Calculated properties

Ba2Zn11Mn2As2Te6Se6 (P-4m2) | r2SCAN+rVV10 | density: 5.62 g/cm³ | energy above competing phases: 33 meV/atom | cohesive energy: 3.13 eV/atom
Nb2WO5I6 (C2), (100) surface | r2SCAN+D4 | surface energy: 0.10 J/m²
copper oxide (Cu3O2) (I4_1/amd) | r2SCAN+U | net magnetic moment: 0.00 μB per atom
zirconium tin oxide (Zr2SnO6) (P2_1/c) | r2SCAN+rVV10 | formation energy: -3.16 eV per atom